Simulation summary

Task: estimate the HSE06 on r²SCAN geometries result for an O atom (bonded to 2 In and 1 Ga; 3.37 Å from the defect) at interstitial H (charge +1; as a hydroxyl; nearest metals Ga at 2.4 Å, Ga at 2.6 Å, In at 2.7 Å, In at 2.8 Å and Ga at 2.9 Å) in amorphous InGaZnO4 (cooled at 270 K/ps) (remark: such values missed their lab check; a learned potential made the glass).
Answer: quadrupole coupling C_Q of ¹⁷O 3.22 MHz

Q: What does r²SCAN with semicore states give for an O atom (bonded to 1 In, 2 Ga and 1 Zn at 1.89 to 2.29 Å) in amorphous 1:1:2 indium-gallium-zinc oxide (pristine, quenched model 1) (remark: such values missed their lab check; a learned potential made the glass)?
A: The quadrupole coupling C_Q of ¹⁷O is -4.37 MHz.

Task: estimate the LAK on r²SCAN geometries result for an O atom (bonded to 3 In and 1 Zn; 2.69 Å from the defect) at an O vacancy (charge +2; the missing O was bonded to 3 In; nearest metals In at 2.2 Å, In at 2.9 Å, In at 3.0 Å, Zn at 3.1 Å and Ga at 3.6 Å) in amorphous 2:1:2 indium-gallium-zinc oxide (remark: such values missed their lab check; a learned potential made the glass).
Answer: quadrupole coupling C_Q of ¹⁷O 2.73 MHz

Q: What does r2SCAN give for an O atom (bonded to 2 In and 1 Zn; to 3 In and 1 Zn without the defect; 3.81 Å from the defect) at an O vacancy holding one H (charge -1; as H on metal; the missing O was bonded to 4 In; nearest metals In at 1.9 Å, In at 2.4 Å, In at 2.7 Å, In at 2.9 Å and In at 3.5 Å) in amorphous 2:1:1 indium-gallium-zinc oxide (remark: such values missed their lab check; a learned potential made the glass; it may ionize in a larger cell; metals trap two of the electrons, and in HSE06 such forms are almost never as stable as charge +1; the sign means little, as η is near 1)?
A: The quadrupole coupling C_Q of ¹⁷O is 3.40 MHz and the field-gradient asymmetry η is 0.94.